Calculated properties

formula	method	result	experimental value
forsterite (Mg$_2$SiO$_4$)	DFT-r2SCAN	calculated energy gap 5.7 eV	band gap = 8.4 eV (forsterite, single crystal)
cubic Laves phase Pt$_2$Tm	BLYP	formation energy from the elements -1.1 eV atom⁻¹	-